r²SCAN+rVV10 run on BaGe2Br6 (space group C2/m) finished: average nearest-neighbor distance at the 6-coordinate Ba site = 3.180 Å
hybrid DFT (HSE06) run on barium metaniobate (space group C2/m) finished: average nearest-neighbor distance at the 6-coordinate Ba site = 2.661 Å